First-principles data

- a shorted capacitor of tetragonal (P4mm) PbTiO3 (001) between Pt(001) electrodes, 17 cation planes thick, ending in PbO, at -3% biaxial strain, fcc Pt strained to fit the film, abrupt single-domain model, at the interface that the polarization points toward: r2SCAN+rVV10 (remark: not checked against measurements) areal density of contacts from the film's Pb to the electrode's Pt 7.1 per nm², shortest length of contacts from the film's Pb to the electrode's Pt 2.63 Å, mean length of contacts from the film's Pb to the electrode's Pt 2.63 Å